DFT results

Crystal & Case & Theory & Remark & ΔH$_r$ at 298 K [eV] \\
\hline
reaction MoOCl4(g) + 6 SiHCl3(g) + H2(g) → MoSi2(s) + 4 SiCl4(g) + 6 HCl(g) + H2O(g) & - & ωB97M(2) with measured sublimation enthalpies and rev-vdW-DF2's formation energy of the solid & the same calculation in ωB97M-V missed its lab check & -0.42 \\
the reaction 11 AlH3(N(CH3)3)(g) + RuF5(g) → RuAl6(s) + 5 AlF(g) + 11 N(CH3)3(g) + 33/2 H2(g) & - & CCSD(T) with measured sublimation enthalpies and rev-vdW-DF2's formation energy of the solid & - & -6.60 \\
reaction Ni(tmeda)Cl2(g) + 2/3 Si3H8(g) → NiSi(s) + tmeda(g) + SiCl2(g) + 8/3 H2(g) & tmeda: tetramethylethylenediamine & ωB97M-V with measured sublimation enthalpies and rev-vdW-DF2's formation energy of the solid & this method missed its lab check & -0.37 \\
reaction Ti(C6H6)2(g) + 3/2 [AlCl3]2(g) + 9/2 H2(g) → Al3Ti(s) + 2 C6H6(g) + 9 HCl(g) & - & CCSD(T) with measured sublimation enthalpies and rev-vdW-DF2's formation energy of the solid & - & 9.98 \\
reaction Pt(CH3)2(cod)(g) + SiH3N(CH3)2(g) → PtSi(s) + CH3NCH2(g) + 5 C2H2(g) + 6 H2(g) & cod: 1,5-cyclooctadiene & CCSD(T) with measured sublimation enthalpies and rev-vdW-DF2's formation energy of the solid & - & 10.36 \\
reaction Mo(PhMe)2(g) + 14 O2(g) → Mo(s) + 14 CO2(g) + 8 H2(g) & - & CCSD(T) with measured sublimation enthalpies & - & -59.94 \\
reaction IrF6(g) + (CH3)3CNH2(g) → Ir(s) + CH3CCH(g) + HCN(g) + 6 HF(g) & - & CCSD(T) with measured sublimation enthalpies & - & -3.31 \\
reaction 2 Co(acac)3(g) + 9 Al(CH3)3(g) → Co2Al9(s) + 1/2 CH3CHCH2(g) + 27/2 C2H4(g) + 12 CO(g) + 33/2 CH4(g) & acac: acetylacetonate & ωB97M(2) with measured sublimation enthalpies and rev-vdW-DF2's formation energy of the solid & the same calculation in ωB97M-V missed its lab check & 8.81 \\
reaction Ru(EtCp)(dmpd)(g) + 14 O2(g) → Ru(s) + 14 CO2(g) + 10 H2(g) & dmpd: 2,4-dimethylpentadienyl & CCSD(T) with measured sublimation enthalpies & - & -58.62 \\
reaction 3 Rh(C2H4)2Cp(g) + 4 SiH3CH3(g) → Rh3Si4(s) + 3 CpH(g) + 8 C2H4(g) + 13/2 H2(g) & - & ωB97M(2) with measured sublimation enthalpies and rev-vdW-DF2's formation energy of the solid & the same calculation in ωB97M-V missed its lab check & -0.62 \\
reaction 3 Mo(CO)6(g) + 2 Si2Cl6(g) → Mo3Si(s) + 3 SiCl4(g) + 18 CO(g) & - & CCSD(T) with measured sublimation enthalpies and rev-vdW-DF2's formation energy of the solid & - & 5.99 \\
reaction Ni(iPr-dad)2(g) + 2/3 Si3H8(g) → NiSi2(s) + iPr-dad(g) + CH3CHCH2(g) + CH2CCH2(g) + 2 HCN(g) + 14/3 H2(g) & iPr-dad: 1,4-diisopropyl-1,4-diazabutadiene & ωB97M-V with measured sublimation enthalpies and rev-vdW-DF2's formation energy of the solid & this method missed its lab check & 3.40 \\
the reaction Rh(cod)Cp(g) + 13/4 chd(g) → Rh(s) + 65/12 C6H6(g) + 21/4 H2(g) & chd: 1,3-cyclohexadiene, cod: 1,5-cyclooctadiene & ωB97M(2) with measured sublimation enthalpies & the same calculation in ωB97M-V missed its lab check & -0.78 \\
reaction 3 Ir(acac)(CO)2(g) + SiHCl3(g) + H2(g) → Ir3Si(s) + 3 CH3C(O)CHCCH2(g) + 3/2 CO2(g) + 9/2 CO(g) + 3 HCl(g) + 3/2 H2O(g) & acac: acetylacetonate & ωB97M(2) with measured sublimation enthalpies and rev-vdW-DF2's formation energy of the solid & the same calculation in ωB97M-V missed its lab check & 9.15 \\
reaction Sc(MeCp)3(g) + 3 AlH3(N(CH3)3)(g) → Al3Sc(s) + 3 cyclo[C(CH2)CHCHCHCH](g) + 3 N(CH3)3(g) + 6 H2(g) & - & ωB97M-V with measured sublimation enthalpies and rev-vdW-DF2's formation energy of the solid & this method missed its lab check & 5.87 \\
Ta(CH$_3$)$_3$Cl$_2$(g) + 9/4 SiH$_3$CH$_3$(g) → TaSi$_2$(s) + 1/4 SiCl$_2$(g) + 21/4 CH$_4$(g) + 3/2 HCl(g) & - & CCSD(T) with measured sublimation enthalpies and rev-vdW-DF2's formation energy of the solid & - & -3.40 \\
the reaction Nb(N(CH3)2)5(g) + Si2H6(g) → NbSi2(s) + 5 CH3NCH2(g) + 11/2 H2(g) & - & ωB97M-V with measured sublimation enthalpies and rev-vdW-DF2's formation energy of the solid & this method missed its lab check & 2.92 \\
reaction TiCpCl3(g) + 7/6 Si3H8(g) → TiSi2(s) + CpH(g) + 3/2 SiCl2(g) + 25/6 H2(g) & - & ωB97M(2) with measured sublimation enthalpies and rev-vdW-DF2's formation energy of the solid & the same calculation in ωB97M-V missed its lab check & 1.98 \\
reaction Al(CH3)3(g) + RuO4(g) + 9/2 H2(g) → RuAl(s) + C2H6(g) + CH4(g) + 4 H2O(g) & - & CCSD(T) with measured sublimation enthalpies and rev-vdW-DF2's formation energy of the solid & - & -10.33 \\
the reaction Co(acac)2(g) + 3 SiH2Cl2(g) → CoSi2(s) + CH3CHCHC(CH3)O(g) + CH3CCH(g) + SiCl2(g) + HCHO(g) + CO(g) + 4 HCl(g) + H2O(g) & acac: acetylacetonate & ωB97M-V with measured sublimation enthalpies and rev-vdW-DF2's formation energy of the solid & this method missed its lab check & 6.45 \\
the reaction Ti(N(CH3)2)3Cp(g) + Al(C2H5)3(g) → TiAl(s) + 7 C2H4(g) + 3 HCN(g) + 7/2 H2(g) & - & ωB97M(2) with measured sublimation enthalpies and rev-vdW-DF2's formation energy of the solid & the same calculation in ωB97M-V missed its lab check & 9.62 \\
reaction 2 PtCl2(CO)2(g) + 2 SiH2I2(g) → Pt2Si(s) + SiCl4(g) + 4 CO(g) + 2 H2(g) + 2 I2(g) & - & ωB97M-V with measured sublimation enthalpies and rev-vdW-DF2's formation energy of the solid & this method missed its lab check & -2.67 \\
reaction Ir(CH2CHCH2)3(g) + 1/2 [Al(N(CH3)2)3]2(g) → IrAl(s) + 3 CH3CHCH2(g) + 3 HCN(g) + 3 CH4(g) & - & ωB97M(2) with measured sublimation enthalpies and rev-vdW-DF2's formation energy of the solid & the same calculation in ωB97M-V missed its lab check & 1.42 \\
the reaction 21 AlH3(N(CH3)3)(g) + 2 RhF6(g) → Rh2Al9(s) + 12 AlF(g) + 21 N(CH3)3(g) + 63/2 H2(g) & - & ωB97M-V with measured sublimation enthalpies and rev-vdW-DF2's formation energy of the solid & this method missed its lab check & -23.24 \\